Crystal  Case  Theory  Remark  Energy of the transition state less that on the clean surface, both relative to the gas [eV]
the reaction Mo((CH3)3CN)2(N(CH3)2)2* → Mo((CH3)3CN)2(CH3NCH2)(N(CH3)2)* + H* on Mo(321) precovered with 16.2 B per nm²  1.67 nm² cell  optB88-vdW//rev-vdW-DF2  the same calculation in rev-vdW-DF2 missed its lab check on clean surfaces' barriers; the barrier may be far too high, as the path may not begin at the reactant's lowest pose; only an estimate, as no saddle converged; the clean surface's value is doubtful  1.43
the reaction Ru(C2H5)Cp(CO)2* + O* → Ru(C2H5)(CO)2* + cyclo[CH(O)CHCHCHCH]* on Ru(0001) precovered with 5.0 O per nm²  1.59 nm² cell  rev-vdW-DF2  this method missed its lab check on clean surfaces' barriers; the barrier may be too high, as the path starts above the reactants' lowest state; only an estimate, as no saddle converged; the clean surface's cell may differ in width; the clean surface's value is doubtful  1.31
reaction IrCp(CO)2* + O* → Ir(cyclo[CCHCHCHCH])(CO)2* + OH* on Ir(211) precovered with 7.7 O per nm²  simulation cell of 1.82 nm² in the surface plane  rev-vdW-DF2  this method missed its lab check on clean surfaces' barriers; the clean surface's cell may differ in width  3.07
HCHO(ads) → HCO(ads) + H(ads) on Rh(111) with 1.3 nm⁻² of preadsorbed hexafluoroacetylacetonate  1.57 nm² cell, hfac: hexafluoroacetylacetonate  RPBE//rev-vdW-DF2  the clean surface's cell may differ in width  0.01